DFT results

ordered W<sub>0.6</sub>Mo<sub>0.4</sub>Si<sub>2</sub> in C2/m, -0.5% uniaxial strain along [001]
functional: PBEsol
a-axis length: 8.453 Å
b-axis length: 3.203 Å
c: 14.93 Å
mass density: 8.524 g/cc
average nearest-neighbor distance: 2.588 Å
distance from silicon to the closest atom in its first coordination shell: 2.577 Å